First-principles data

| compound | symmetry | method | remark | TaSi$_3$C$_4$–HfSi$_3$C$_4$ mixing energy (P3m1 endmembers as reference) [meV/atom] |
|---|---|---|---|---|
| TaHf$_2$Si$_9$C$_{12}$ | P31m | GGA-PBEsol | doubtful: it includes the strain energy of another functional's geometry | 0.196 |